DFT results

Q: What does DFT-PBE give for HfSi2C3 (space group R3m)?
A: The formation energy is -0.1 eV per atom.

Q: What does DFT-r2SCAN give for MgBeO2 (space group Pna21)?
A: The magnetic moment per atom is 0.0 Bohr magnetons per atom.

Task: estimate the DFT-r2SCAN result for Ba2LaPaO6 (space group Fm-3m).
Answer: mean atomic volume 19 Å³ per atom

Task: estimate the DFT-r2SCAN result for VFeB2 (space group Pmma).
Answer: incompressibility 268 GPa

Q: What does r2SCAN+rVV10 give for K4Zn3Ga2Sb3 (space group P-6m2)?
A: The D_calc is 3.92 g/cm^3, the E_compound − E_competing phases is 44 meV/atom, the cohesive energy is 2.33 eV per atom and the DOS at E_F is 0.20 per eV per atom.

Task: estimate the DFT-r2SCAN result for Mg2P2Se6 (space group R-3).
Answer: formation energy -0.7 eV per atom

Experimentally, KAgSe (P4/nmm) has a density of 4.84 g/cm³ (PbFCl type, X-ray density, X-ray diffraction).
Q: What does r2SCAN+rVV10 give for KAgSe (space group P4/nmm)?
A: The D_calc is 4.93 g/cm^3, the E_compound − E_competing phases is 8 meV/atom and the cohesive energy is 3.06 eV per atom.

Task: estimate the r2SCAN+U result for Ag2CrF6 (space group P42/mnm).
Answer: calculated band gap E_g 0.0 eV

Q: What does DFT-r2SCAN give for Li3MnO4 (space group Pmn21)?
A: The D_calc is 2.81 g/cm^3, the E_compound − E_competing phases is 2 meV/atom and the cohesive energy is 4.49 eV per atom.

Q: What does derived from G₀W₀@HSE06 give for BaMgAsF (space group P4/nmm) (start: HSE06)?
A: The E_g(G0W0) − E_g(HSE06) is 0.82 eV.

Q: What does the Bethe-Salpeter equation (on r2SCAN's bands, from HSE06's gap) give for SrSiTeO6 (space group P-31c) (gap: HSE06)?
A: The first bright exciton energy (based on the HSE06 gap) is 4.76 eV.

Task: estimate the r2SCAN+U result for KYCo2O5 (space group P2/c).
Answer: magnetic moment per atom 0.0 Bohr magnetons per atom

Task: estimate the LDA against the same mixture result for Tm2In (space group P63/mmc) (compare: mixture).
Answer: LDA energy relative to the mixture of competing phases -24 meV/atom

Q: What does DFT-r2SCAN give for 2H-barium manganese trioxide (space group P63/mmc)?
A: The formation energy is -2.6 eV per atom.

Task: estimate the DFT-PBE result for Pd2O3 (dipalladium trioxide) (space group Cmmm).
Answer: D_calc 7.38 g/cm^3, E_compound − E_competing phases -6 meV/atom, cohesive energy 3.76 eV per atom and DOS at E_F 0.36 per eV per atom

Task: estimate the DFT-r2SCAN result for Ti2V2O9 (space group R-3m).
Answer: magnetic moment per atom 0.0 Bohr magnetons per atom

In the lab, AgBr (face centered cubic, Fm-3m) shows a density of 6.47 g/cm³. In the lab, AgBr (phase not stated) shows a smallest direct gap of 4.44 eV (4.2 K, exciton peak plus binding energy, optical absorption).
Task: estimate the DFT-HSE06 result for AgBr (space group P-3m1).
Answer: calculated minimum direct energy gap 0.92 eV, D_calc 5.80 g/cm^3 and E_compound − E_competing phases 62 meV/atom

Q: What does DFT-HSE06 give for ZnInSnN3 (space group Cc)?
A: The calculated band gap E_g is 1.0 eV.

Task: estimate the DFT-r2SCAN result for HBO2 (metaboric acid) (space group P212121).
Answer: calculated minimum direct energy gap 7.67 eV

Task: estimate the HSEsol result for KSc2InTe4 (space group R-3m).
Answer: calculated band gap E_g 0.6 eV

Task: estimate the DFT-r2SCAN result for cubic SrMn7O12.
Answer: D_calc 5.45 g/cm^3, E_compound − E_competing phases -18 meV/atom, cohesive energy 5.15 eV per atom and DOS at E_F 0.13 per eV per atom

Q: What does DFT-r2SCAN give for K2NaCuF6 (space group Fm-3m)?
A: The D_calc is 3.37 g/cm^3, the E_compound − E_competing phases is -45 meV/atom and the cohesive energy is 3.80 eV per atom.

Q: What does r2SCAN+rVV10 give for UOI4 (space group I4/m)?
A: The mean atomic volume is 37 Å³ per atom.

Task: estimate the DFT-r2SCAN result for BaSr3CuO5 (space group Cmcm).
Answer: formation energy -2.5 eV per atom

Task: estimate the DFT-r2SCAN result for Zr3Cu4Ge4 (space group Immm).
Answer: formation energy -0.5 eV per atom

Q: What does r2SCAN+rVV10 give for Cr3TeCl7 (space group P3m1)?
A: The calculated band gap E_g is 2.0 eV.

Task: estimate the DFT-r2SCAN result for NiPd6Tl (space group P4/mmm).
Answer: D_calc 12.24 g/cm^3, cohesive energy 4.00 eV per atom and DOS at E_F 0.75 per eV per atom

Task: estimate the DFT-HSE06 result for KNbBr6 (space group I-4).
Answer: calculated minimum direct energy gap 2.38 eV

Task: estimate the DFT-HSE06 result for Cs3SnF5 (space group Pm).
Answer: calculated band gap E_g 4.4 eV

Task: estimate the r2SCAN+rVV10 result for chalcopyrite BeSiP2.
Answer: magnetic moment per atom 0.0 Bohr magnetons per atom

Q: What does HSEsol give for BaHg3S4 (space group I222)?
A: The formation energy is -0.8 eV per atom.

Task: estimate the DFT-r2SCAN result for Cs2TeOF4 (space group Cmcm).
Answer: formation energy -2.5 eV per atom